{"compound": "TiRu₂Al", "space_group": "P4/mmm, tetragonal", "method": "PET-OMat-S (machine-learned potential)", "average volume per atom [Å3/atom]": 14}
{"compound": "NbNiAs", "space_group": "P6̄2m, hexagonal", "method": "DFT (LDA)", "average volume per atom [Å3/atom]": 14}